crystal; space group; case; theory; remark; result
Ti-Ta compound TiTa; Cmmm; -; PET-MAD-S 1.6 (machine-learned potential); doubtful: it relaxed to a cell whose proportions differ from the given one's by over 8%; formation enthalpy 0.06 eV per atom
Co2GaAl; P4/mmm; -; DFT (LDA); doubtful: it includes the strain energy of another functional's geometry; formation enthalpy -0.51 eV per atom
Zn-Ag compound ZnAg3; P63/mmc; -; DFT-r2SCAN; -; volume per atom 16.5 A^3/atom
MnTiSe3 (manganese titanium selenide); R3m; two-dimensional (2D) nanosheet, 2 monolayers; rev-vdW-DF2; not the ground state; "mean nearest-neighbor separation 2.536 Å; vertical distance between the top and bottom atoms 15.60 Å; mean interlayer spacing ⟨d⟩ 9.274 Å"